DFT results

Formula  Theory  Remark  Φ_m of the separated electrode [eV]  Work per unit area to separate the interface without relaxation [J/m²]
Ga3Al on an amorphous Al2O3 substrate  DFT-r2SCAN  a learned potential made the glass  4.20  1.20